Simulation summary

Crystal  Space group  Case  Theory  Volume [Å³/atom]
ordered Ta₁.₅Nb₁.₅Sb  No. 155  (1+1) SL  PET-OMat-S (machine-learned potential)  18.8